compound; space group; system; method; result
BAl4As4Sb; I-4m2; +4.5% shear strain between [100] and [001]; PET-OMAD-S+D3(BJ) (machine-learned potential); lowest ω_opt(Γ) (< 0 if imaginary) 45.07 1/cm
CaMgRh2N2; Fmmm; -; MS-B86bl; cell volume per atom 14.8 Å^3/atom